Calculated properties

Compound, Space group, Case, Method, Remark, Result
dissociative attachment process e + CHF2CF2CHF2 → F + CHF2CFCHF2⁻ in the gas phase, -, "parent molecule: 1,1,2,2,3,3-hexafluoropropane", CCSD(T)//ωB97X-D3(BJ), not checked against measurements, thermochemical threshold E_th(0 K) 3.04 eV
C, Fd-3m, "Y on C's site, charge +2, spin 3/2, about C3v symmetry, nucleus: C with 4 C at 1.51 to 1.57 Å and 1 Y at 2.39 Å, 1.51 Å from the atom with the most spin, mean of 3 alike", DD-PBE0 on HSE06 geometries, the ground state is unsure, isotropic ¹³C hyperfine coupling constant -4.09 MHz; axial component b of the carbon-13 hyperfine tensor (A∥ = a + 2b) 0.87 MHz; N↑ − N↓ in the atom's Voronoi cell 0.010 electrons
low quartz (silica), -, "B atom occupying a Si lattice site adjacent to a Hf atom occupying a Si lattice site (B_Si–Hf_Si), charge 0, spin 1/2, about C1 symmetry, nucleus: Si with 4 O at 1.61 to 1.63 Å, 3.89 Å from the atom with the most spin", HSE06 hybrid DFT, -, N↑ − N↓ in the atom's Voronoi cell -0.001 electrons
clean Ru(0001), -, "band of the Ru-F stretch of F bonded to Ru and W (mixed with the Ru-W stretch of W bonded to four F and three Ru; one mode per cell) at the reacting site before the step WF4* → WF3* + F* (earlier: WF6 dissociates at its bond to F, then the fragment gives F to the face), in-plane cell area of 1.0 nm²", r²SCAN+rVV10, -, average length of the stretching bonds 2.237 Å; axial component of the bond's Cartesian interatomic force constant 3.2 eV/Å²; weight of the assigned motion in the band 64 %
cubic TaC (tantalum carbide), Fm-3m, "free-standing 2.9 nm thick (100) film, thickness of 13 atomic planes", r2SCAN meta-GGA, not checked against measurements, formation energy per atom relative to the parent bulk crystal at 0 K 0.078 eV per atom; surface excess energy based on nominal area at 0 K 1.62 J/m²
In-Zn-O in the amorphous phase (In:Zn at. ratio 5:1), -, "In atom (neighbours O at 2.07, 2.15, 2.19, 2.29 and 2.42 Å; H at 1.91 Å; nearest metal In at 3.22 Å; 1.91 Å from the defect) at an O vacancy holding one H (charge -1; as H on metal; the missing O was bonded to 3 In; nearest metals In at 1.8 Å, In at 2.1 Å, In at 2.4 Å, In at 3.4 Å and In at 3.6 Å)", HSE06 ΔSCF on r²SCAN geometries, "not checked against measurements; a learned potential made the glass; it may ionize in a larger cell; metals trap two of the electrons, and in HSE06 such forms are almost never as stable as charge +1; without the cell's charged background, about 0.2 eV higher per unit of positive charge", core-electron binding energy shift ΔCEBE of In 3d from the In mean in the defect-free film 0.11 eV
In-Zn-O in the amorphous phase (In:Zn at. ratio 1:2), -, "In atom (bonded to 5 O; to 6 O without the defect; 2.56 Å from the defect) at an O vacancy (charge 0; the missing O was bonded to 2 In and 2 Zn; nearest metals Zn at 1.5 Å, Zn at 1.6 Å, In at 2.3 Å, In at 2.6 Å and Zn at 2.9 Å)", HSE06 on r²SCAN geometries, "such values missed their lab check, which had only other elements; a learned potential made the glass; the sign means little, as η is near 1", ¹¹⁵In NMR quadrupolar coupling parameter C_Q 168 MHz
ordered Hf0.5Zr0.5O2, Pc, "La atom occupying a Zr lattice site adjacent to interstitial H (La_Zr–H_i), polar orthorhombic phase, Hf and Zr in alternate (001) planes, charge -2, atom: Hf with 7 O at 2.01 to 2.26 Å and 1 H at 2.04 Å, 2.0 Å from the defect", HSE06 ΔSCF on r²SCAN geometries, "such values missed their lab check, which had only other elements; the frozen core may make Hf's shifts 10 to 20% too large", ΔBE(Hf 4f) vs. defect-free bulk -0.57 eV
adlayer of Me-amd on Al/Cu-terminated η2-CuAl(001) (axes b < c < a), -, "1.48 nm² cell, Me-amd: N,N'-dimethylacetamidinate", optB88-vdW//rev-vdW-DF2, not checked against measurements, "adsorbate formation energy, averaged over all adsorbates at 0.7/nm², with respect to CH4(g), NH3(g) and H2(g) 1.91 eV; adsorbate formation energy, averaged over all adsorbates at 1.4/nm², with respect to CH4(g), NH3(g) and H2(g) 1.93 eV; adsorbate formation energy, averaged over all adsorbates at 2.0/nm², with respect to CH4(g), NH3(g) and H2(g) 1.98 eV; adsorbate formation energy, averaged over all adsorbates at 2.7/nm², with respect to CH4(g), NH3(g) and H2(g) 2.00 eV; adsorbate formation energy, averaged over all adsorbates at 3.4/nm², with respect to CH4(g), NH3(g) and H2(g) 2.29 eV"
clean Mo(110), -, "band of the skeletal bend at CH bonded to two C and two Mo (the lower in wavenumber of 2 such; 2 modes per cell) at the reacting site before the step C5H5* + H* → CpH (earlier: CpH dissociates at a bond to H), in-plane cell area of 1.1 nm²", r²SCAN+rVV10, -, weight of the assigned motion in the band 68 %
an extra He atom in amorphous TaN, -, "in one cell, at the most stable site, with nearby atoms N 2.36, N 2.40, N 2.48, N 2.53, N 2.57, N 2.63, Ta 2.81, Ta 2.81, Ta 2.89, Ta 3.00, Ta 3.08, Ta 3.13, Ta 3.22, Ta 3.36, Ta 3.36, Ta 3.37 Å away, without zero-point energy", PBEsol on rescaled r²SCAN geometries, not checked against measurements; a learned potential made the glass, "solution energy of helium at the most stable site per atom, w.r.t. He gas 0.55 eV"
bare Ni(111), -, "reaction MoCl5 → MoCl4* + Cl* (dissociative adsorption), 0.83 nm² cell", r²SCAN+rVV10, not checked against measurements, "adsorption energy before reaction, E(adsorbed) − E(separated) -4.82 eV; reaction energy from separated reactants to product -4.93 eV; E_rxn at the most stable site found (product vs. separated reactants) -5.46 eV"
isolated S adatom on clean wurtzite ZnO(10-10), -, -, transition-state theory on r²SCAN+rVV10, this method missed its lab check on barriers; assumes that the spin changes freely along the path, adatom hop rate per path along the second-easiest diffusion direction at 25 °C 3.8e-11 s⁻¹; adatom hop rate per path along the second-easiest diffusion direction at 100 °C 1.9e-06 s⁻¹; adatom hop rate per path along the second-easiest diffusion direction at 250 °C 0.44 s⁻¹; adatom hop rate per path along the second-easiest diffusion direction at 400 °C 410 s⁻¹
the reaction Ni(EtCp)2* → Ni(EtCp)* + (EtCp)* on Ni/Si-terminated NiSi(111) precovered with 2.6 H per nm², -, 1.54 nm² cell, RPBE//rev-vdW-DF2, DFT didn't follow the whole path, forward activation barrier from the adsorbed reactant 1.67 eV
In-Ga-O in the amorphous phase (In:Ga at. ratio 2:1), -, "O atom (bonded to 3 In and 1 Ga; 2.93 Å from the defect) at interstitial H (charge -1; as a hydroxyl; nearest metals In at 2.5 Å, In at 2.6 Å, In at 2.7 Å, Ga at 2.8 Å and Ga at 3.1 Å)", HSE06 on r²SCAN geometries, "such values missed their lab check; a learned potential made the glass; metals trap two of the electrons, and in HSE06 such forms are almost never as stable as charge +1; includes a lasting rearrangement of the glass", ¹⁷O quadrupole coupling C_Q (eQV_zz/h) 2.68 MHz
amorphous GaF3, -, "reaction Ga* + NH3(g) → Ga(NH3)* at a top Ga atom (originally bonded to 5 F), 1.39 nm² cell", RPBE//r²SCAN+rVV10, not checked against measurements; one site of one small amorphous model, reaction energy ΔE for taking up the ligand -0.74 eV
adjacent phosphorus substituents on two selenium sites of the same plane in free-standing monolayer 2H-WSe2, -, -, rev-vdW-DF2, not checked against measurements, binding energy E_b for neutral defects (> 0 is attractive) 0.12 eV
NH3-mediated hydrolytic cleavage of the silicon–hydrogen bond of SiH2(SiH3)-H (a molecular model of silicon) in water, -, "3 added explicit waters, c(etchant) = 1 mol/L, along the associative path", PBE0-D3(BJ)/SMD//B3LYP-D4, this method missed its lab check, "G(reactant complex) − G(separated reactants) at 25 °C 28.6 kJ mol⁻¹; G_rel of the Si–O bond-forming, H-transfer transition state TS1 (25 °C, zero at separated reactants) 72.2 kJ mol⁻¹; Gibbs free energy of the intermediate (adduct) relative to the separated reactants at 25 °C 67.5 kJ mol⁻¹; Gibbs energy of the second transition state relative to the separated reactants (Si-N forms, Si-H breaks and H transfer, 25 °C) 80.2 kJ/mol; Gibbs free energy change from the separated reactants to the product complex at 25 °C -27.4 kJ mol⁻¹"
β-Si3N4(0001) with 6.0 NH2 and 6.0 NH per nm², -, "band of the N-H stretch of weakly hydrogen-bonded NH bonded to two Si (one mode per cell) at the reacting site before the step N-H* + Ru(EtCp)(dmpd) → N-Ru(EtCp)* + Hdmpd (dmpd = 2,4-dimethylpentadienyl), 1.5 nm² cell", r²SCAN+rVV10, such values missed their lab check in r2SCAN+rVV10, harmonic wavenumber 3395 cm^-1; harmonic vibrational frequency upon H-to-D isotopic substitution 2480 cm^-1
bare monoclinic ZrO2(-111), -, "C atom (in C12H10Co2O6; bonded to 3 C and Co) of reacted dicobalt hexacarbonyl tert-butylacetylene (rearranged), coverage 0.75 per nm²", HSE06 ΔSCF on r²SCAN+rVV10 geometries, "its lab check passed, but had no case like this; other products may be lower", "C 1s core ionization energy (relative to the vacuum level of the surface with no adsorbate, calibrated using one experimental peak) 290.25 eV"
bixbyite indium oxide, -, "Mn atom occupying an In lattice site (Mn_In), In(C2) site, +2 charge state, 2 unpaired electrons", HSE06 (partly with r²SCAN force constants) + T-matrix, not checked against measurements; the defect's scattering is probably a little low; a charged defect's resonance can depend on the cell's size; leaves out scattering by the defect's spin or reorientation, lowest phonon resonance frequency (sharp or broad resonance) in the scattering phase shifts 3.1 THz
amorphous Ga2O3, -, "H atom (neighbours Ga at 1.66 Å (which has 4 O), Ga at 1.89 Å (4 O); nearest O at 2.37 and 2.38 Å) at interstitial H (charge -1; as H on metal; nearest metals Ga at 1.7 Å, Ga at 1.9 Å, Ga at 2.8 Å, Ga at 3.2 Å and Ga at 3.3 Å)", r2SCAN meta-GGA, "such values missed their lab check, which had only other elements; a learned potential made the glass; usually not the lowest form at this charge", electric quadrupole coupling constant C_Q of the ²H nucleus 0.042 MHz; quadrupolar asymmetry parameter η_Q 0.67
Mg-substituted polar orthorhombic HfO2 with Mg on 3.12% of cation sites and 1.56% of the O sites vacant to compensate it, -, "uniform switching through the tetragonal structure, (001) film, ε_biax = +2%, one quasirandom Hf31MgO63 cell", DFT (PBEsol), "not checked against measurements; the tetragonal structure is no minimum here, so the path may pass by others", "energy of the switched state relative to the initial state, with the dopant sites unchanged 7.6 meV per formula unit; half the switched polarization along c 43.6 μC/cm2"
clean (10-10)-oriented GaN surface, -, "surface Ga atom (bonded to 3 N, and to N of the adsorbate; level with the adsorbate-free surface's top heavy atom) beside intact adsorbed SiMe3(NMe2), at a coverage of 1.01/nm²", HSE06 ΔSCF on r²SCAN+rVV10 geometries, "its lab check passed, but had no case like this; at best metastable, as a reacted form is lower", E_B(Ga 2p3/2) − E_B(substrate Ga 2p3/2) 0.32 eV
4H-silicon carbide, -, "P atom occupying a Si lattice site adjacent to interstitial F (P_Si–F_i), 4H polytype, charge +1, spin 1/2, on the quasi-cubic site of Si, about C1 symmetry, nucleus: C with 1 P at 1.77 Å, 2 Si at 1.83 to 1.90 Å and 1 F at 2.02 Å, with the most spin", r²SCAN on HSE06 geometries, this charge is never the stable one; in a test radical the isotropic part was over 25% off the all-electron value, isotropic ¹³C hyperfine coupling constant 140 MHz; axial component b of the carbon-13 hyperfine tensor (A∥ = a + 2b) 68.6 MHz
reaction Rh(C2H4)2(acac)* → Rh(C2H4)2* + acac* on Rh(111) precovered with 15.9 Zn per nm², -, "1.57 nm² cell, acac: acetylacetonate", r²SCAN+rVV10//rev-vdW-DF2, the same calculation in rev-vdW-DF2 missed its lab check on clean surfaces' barriers; DFT didn't follow the whole path; the slab's lower magnetic state isn't used, forward activation barrier from the adsorbed reactant 0.43 eV; transition-state energy relative to the gas-phase reactant -0.58 eV
IrAl, Pm-3m, "Li migration by the vacancy mechanism, on Ir's site, paired with a vacancy of Ir", r2SCAN meta-GGA, -, q_Bader(Li) at the transition state 0.81 e; magnetic moment of Li at the transition state 0 μB; relaxation volume at the saddle point 0.1 Å³; shortest Li–Al separation in the transition-state geometry 2.29 Å; shortest Li–Ir separation in the transition-state geometry 2.78 Å
the reactant complex of the gas-phase abstraction Ru(C2H5)Cp(CO)2 + Cl → Ru(CH3CH)Cp(CO)2 + HCl, -, doublet, ωB97X-D3(BJ), -, interatomic distance R(C-H) for the bond cleaved during the reaction 1.10 Å; Mayer bond order for the carbon–hydrogen bond that undergoes cleavage in the reaction 0.93; r(Cl–H) for the bond made in the reaction 2.71 Å; Mayer bond order of the Cl–H bond formed in the reaction 0.00
P2O5-SiO2 glass with an atomic ratio Si:P of 8:1 (model composition Si32P4O74), -, "reaction P-O + CH3OH → P-OCH3 + H-O of one molecule with one P-O bond, typical-bond average, N = 3", r²SCAN on r²SCAN+rVV10 geometries, the same calculation in r2SCAN+rVV10 missed its lab check on reaction energies; the glass is a bond-switching model; at some sites the search may have missed a lower form, "reaction energy ΔE referenced to the isolated molecule and the bare glass, negative if favorable 0.71 eV"
polar orthorhombic hafnium oxide, Pca21, "N atom occupying an O lattice site adjacent to a Ti atom occupying a Hf lattice site (N_O–Ti_Hf), q = +3, 3-coordinate O site, point group C1", PBEsol at r²SCAN's lattice, the structure may be metastable in r2SCAN, ⟨d(N–O)⟩ over 2 O neighbors of the defect N 1.439 Å
"amorphous multicomponent oxide with In, Ga and Zn cations in a mole ratio of 1:3:6", -, "Zn atom (neighbours O at 1.90 and 1.92 Å; H at 1.75 Å; nearest metal Zn at 2.69 Å; 1.54 Å from the defect) at an O vacancy holding one H (charge 0; as H on metal; the missing O was bonded to 1 Ga and 3 Zn; nearest metals Zn at 1.5 Å, Zn at 1.9 Å, Zn at 2.3 Å, Ga at 2.5 Å and In at 3.6 Å)", HSE06 on r²SCAN geometries, not checked against measurements; a learned potential made the glass; it may ionize in a larger cell; the isotropic part lacks core polarization; this form is never the stable one in HSE06, ⁶⁷Zn Fermi contact coupling constant 262 MHz; smallest-magnitude ⁶⁷Zn A-tensor principal component 248 MHz; ⁶⁷Zn hyperfine coupling A_yy (intermediate-magnitude principal value) 251 MHz; ⁶⁷Zn HFC tensor principal value of greatest magnitude 286 MHz
substitutional F at the O site in a-InGaZnO with In:Ga:Zn = 3:1:2, -, "O site with original O–In bond lengths of 2.08, 2.16, 2.20 and 2.28 Å, E_F at the CBM, referenced to ½F2 and ½O2", HSE06 (relaxed in HSE06), a learned potential made the glass; not checked against measurements; one site in one model, ΔE_f (charge +1) -0.72 eV